{"formula": "AuAg", "sg": "R-3m", "case": "(10-10) surface, 5.1 Å film", "xc": "revPBE", "DOS near EF (about ±0.2 eV) [states/eV per atom]": 0.303}